NbWTi2O8 (space group Cm), neutral O vacancy (site 8 of 8), 36-atom cell by DFT (r2SCAN) -> largest displacement of a host atom 0.698 Å
rhombohedral Mg4AlSb (space group R-3m, no. 166), neutral point defect Mg_i, periodic cell with 24 atoms by DFT (PBEsol) -> largest displacement of a host atom 0.243 Å
monoclinic LuScSi2O7 (space group C2, no. 5), neutral point defect Lu_i, periodic cell with 33 atoms by DFT (PBEsol) -> largest displacement of a host atom 0.857 Å
IrSi2 (space group Fm-3m), neutral N interstitial, 48-atom cell by DFT (r2SCAN) -> largest displacement of a host atom 0.593 Å
monoclinic SnGe2Sb2Te6 (space group Cm, no. 8), neutral point defect Sb_i, periodic cell with 33 atoms by rVV10 -> largest displacement of a host atom 0.556 Å
monoclinic Hf2TiNiSi8 (space group Pm, no. 6), neutral point defect Hf_i, periodic cell with 24 atoms by DFT (PBEsol) -> largest displacement of a host atom 1.225 Å
tetragonal CuO (space group P4_2/mmc, no. 131), neutral point defect O_i, periodic cell with 32 atoms by DFT (PBEsol) -> largest displacement of a host atom 0.679 Å
hexagonal WSSe (space group P-6m2, no. 187), neutral point defect S_i, periodic cell with 24 atoms by PBE+D3(BJ) -> largest displacement of a host atom 1.468 Å
rhombohedral Cd2STe (space group R3m, no. 160), neutral point defect H_i, periodic cell with 28 atoms by DFT (PBEsol) -> largest displacement of a host atom 0.926 Å
periclase (MgO), neutral point defect H_i, periodic cell with 32 atoms by DFT (PBE) -> largest displacement of a host atom 0.113 Å
L12 PtAu3, neutral point defect Au_i, periodic cell with 32 atoms by DFT (r2SCAN) -> largest displacement of a host atom 0.501 Å
NiO (space group R-3m), neutral O interstitial, 28-atom cell by DFT (PBEsol) -> largest displacement of a host atom 0.713 Å
Ti2TaNbRu4 (space group P4/mmm), neutral B interstitial, 32-atom cell by DFT (PBEsol) -> largest displacement of a host atom 0.406 Å
rhombohedral MgSi2 (space group R-3m, no. 166), neutral point defect O_i, periodic cell with 48 atoms by DFT (PBEsol) -> largest displacement of a host atom 0.271 Å
monoclinic Ta3NbTi2C6 (space group Pm, no. 6), neutral point defect N_i, periodic cell with 24 atoms by DFT (PBE) -> largest displacement of a host atom 0.176 Å
cubic perovskite RbZnF3 (space group Pm-3m), neutral H interstitial, 35-atom cell by DFT (r2SCAN) -> largest displacement of a host atom 0.348 Å